Calculated properties

[hybrid DFT (HSE06)] O on N's site with added H near the interface of Al2O3 on GaN(0001), 6.2 Å into the GaN from interface 2, the N face, (000-1), of GaN against Al2O3 (remark: one site in one model; a metastable level; the passivant doesn't stay bonded at the defect; this method missed its lab check): transition level above valence band of GaN (+1/0) = 1.13 eV
[TASK] nitrogen vacancy near the interface of (0001)-oriented GaN with Al2SiO5, at a depth of 1.5 Å in GaN, measured from interface 1 between its Ga face (0001) and Al2SiO5 (remark: one site in one model; a metastable level in HSE06; the same calculation in HSE06 missed its lab check): transition level above valence band of GaN (0/-1) = 2.28 eV
[hybrid DFT (HSE06)] a Ga vacancy near the interface of HfO2 on GaN(0001), 6.1 Å into the GaN from interface 1, the Ga face, (0001), of GaN against HfO2, at a site bonded to 4 N (remark: one site in one model; a metastable level; the defect moves or rebonds away from this site; a broken-symmetry spin state; this method missed its lab check): transition level above valence band of GaN (+2/+1) = 1.24 eV, transition level below conduction band of GaN (+2/+1) = 1.97 eV, transition level above valence band of amorphous HfO2 (+2/+1) = 2.36 eV, transition level below conduction band of amorphous HfO2 (+2/+1) = 3.19 eV
[DFT (r2SCAN)] an O vacancy with added N near the interface of SiO2 on the polar faces of GaN, 0.7 Å into the amorphous SiO2 from interface 1, the Ga face, (0001), of GaN against SiO2 (remark: one site in one model; the same calculation in HSE06 missed its lab check): transition level above valence band of GaN (+1/0) = 0.10 eV, transition level above valence band of GaN (0/-1) = 1.42 eV